Computed values

At the r2SCAN level, an O atom (bonded to 2 In and 1 Zn; 3.08 Å from the defect) at an O vacancy holding one H (charge +1; as H on metal; the missing O was bonded to 2 In and 1 Ga; nearest metals Ga at 1.5 Å, In at 2.2 Å, In at 2.7 Å, Ga at 3.5 Å and Ga at 3.6 Å) in non-crystalline InGaZnO4 formed by cooling at 270 kelvin per picosecond (remark: such values missed their lab check; a learned potential made the glass) shows a C_Q(¹⁷O) of 5.49 MHz and an asymmetry ηQ of the quadrupole coupling tensor of 0.62.